Computed values

Formula	Symmetry	Method	Formation energy [eV/atom]
SrGeF$_{6}$	No. 166	r2SCAN meta-GGA	-3.33
LiGaPo$_{2}$	No. 122	r2SCAN+rVV10	-0.48
SrAg$_{2}$In	No. 51	r2SCAN meta-GGA	-0.33
Rb$_{3}$LuGe$_{3}$O$_{9}$	No. 63	r2SCAN meta-GGA	-2.20
Mg$_{4}$B$_{6}$O$_{13}$	No. 217	r2SCAN meta-GGA	-2.78
LuSeS2	Cmcm	vdW-DF3-opt2	-1.28
IrTeCl	No. 131	r2SCAN+rVV10	-0.42
CsPbClF2	P4mm	r2SCAN meta-GGA	-2.38
K$_{2}$Li$_{2}$Th$_{3}$P$_{4}$	No. 166	r2SCAN+rVV10	-1.15
Ca$_{2}$GeSi	No. 38	r2SCAN meta-GGA	-0.68
Rb$_{2}$Ca$_{2}$W$_{3}$O$_{12}$	No. 198	r2SCAN meta-GGA	-2.64
Ca2GaAlSi2	P-6m2	r2SCAN+rVV10	-0.49
SrMg$_{5}$As$_{4}$	No. 164	r2SCAN+rVV10	-0.95
La3Ir2C2I2	Immm	r2SCAN+rVV10	-0.94
BaCrS2	P4/nmm	r2SCAN+rVV10	-1.67
Hf$_{2}$PbC MAX phase	-	r2SCAN meta-GGA	-0.72
Na$_{6}$MgO$_{4}$	No. 186	r2SCAN meta-GGA	-1.64
CaZrF$_{6}$	No. 11	r2SCAN meta-GGA	-4.15
Tc$_{2}$Os$_{6}$IrC	No. 156	r2SCAN meta-GGA	-0.03
ThOS	R-3m	r2SCAN meta-GGA	-3.15
SrGa$_{2}$Ge$_{2}$O$_{8}$	No. 14	r2SCAN meta-GGA	-2.21
CaIn$_{2}$P$_{2}$	No. 194	r2SCAN+rVV10	-0.77
Ac$_{2}$OsTe	No. 225	r2SCAN meta-GGA	-0.29
MgTiH$_{4}$	No. 123	r2SCAN meta-GGA	-0.36